## amorphous InGaZnO4 of low density (5.53 g/cm³), Zn atom (bonded to 4 O; 3.14 Å from the defect) at interstitial H (charge -1; as H on metal; nearest metals Zn at 1.6 Å, Ga at 2.0 Å, Zn at 3.0 Å, Zn at 3.1 Å and In at 3.2 Å)
HSE06 on r²SCAN geometries results
remark: such values missed their lab check; a learned potential made the glass; usually not the lowest form at this charge
nuclear quadrupole coupling constant C_Q of ⁶⁷Zn: 29.3 MHz